Calculated properties

Compound & Space group & Case & Functional & Remark & Result \\
\hline
phase V sodium sulfate & - & (001) surface, t$_{film}$ = 6.2 Å & DFT (LDA) & - & VBM depth below vacuum 7.2 eV \\
Fe$_{2}$Co$_{2}$PtNi & P4/mmm & (110) surface, t$_{film}$ = 6.1 Å & DFT (PBEsol) & - & net spin moment 1.8 μ_B/atom \\
LaYNb2O8 & C2 & - & DFT (r2SCAN) & - & lattice parameter a 7.224 Å; b lattice parameter 11.26 Å; c lattice constant 5.161 Å \\
InGaAl2N4 & Cm & - & DFT (LDA) & - & calculated direct gap E$_{g}$,dir 1.920 eV \\
MgHg3ZnTe5 & Imm2 & neutral Hg vacancy (site 1 of 3), 30-atom cell & DFT (PBEsol) & doubtful & net spin magnetic moment per cell 0.348 μB; largest single-site spin moment (m$_{max}$) 0.040 μB \\
ordered Ga$_{0.8}$Al$_{0.2}$P & R3m & (11$\bar{2}$0) surface, t$_{film}$ = 5.8 Å & DFT (PBEsol) & - & E$_{surf}$ 1.0 J/m2 \\
WO3 & Pm-3m & neutral O vacancy, 32-atom cell, W-rich & DFT (r2SCAN) & doubtful: it includes the strain energy of another functional's geometry & formation energy E$_{f}$ 0.6 eV \\
ordered InP$_{0.5}$Sb$_{0.5}$ & R3m & $\mathrm{Cd_{In}}$ defect (next to 1 P and 3 Sb), site fraction 1/14 & PET-OMAD-S (machine-learned potential) & - & ΔE$_{sub}$ 0.5 eV \\